| Crystal | Symmetry | System | Method | Calculated minimum vertical band gap [eV] | measured |
|---|---|---|---|---|---|
| rock-salt cadmium monosulfide | Fm3̄m | biaxial ε∥ = +0.5%, (110) plane | v2-sregTM | 2.025 | unstrained CdS (hexagonal, P63mc): band gap = 2.42 eV |